Calculated properties

With PET-OMat-S (machine-learned potential), we obtain for a neutral Si interstitial in Si4Ge3Sn (Pm) (under +0.75% of biaxial strain in the (100) plane (on the ordered crystal's own axes), 32-atom cell, from the pure elements) a ΔE<sub>f</sub> of 2.6 eV.